| Crystal | Case | Functional | Remark | log10 of the surface reaction rate constant in s⁻¹, starting from the adsorbed state, at 300 °C | log10 of the surface reaction rate constant in s⁻¹, starting from the adsorbed state, at 400 °C |
|---|---|---|---|---|---|
| α-cristobalite SiO₂(101) with 4.9 single Si-OH groups per nm² | reaction O-Si(nPr)Cl2* + H2O → O-Si(nPr)Cl(OH)* + HCl (co-reactant's ligand exchange; following O-H* + Si(nPr)Cl3 → O-Si(nPr)Cl2* + HCl; the grafted Si is bonded to one O of the surface), 1.63 nm² cell | transition-state theory on r2SCAN+rVV10 | this method missed its lab check on barriers | 6.1 | 7.0 |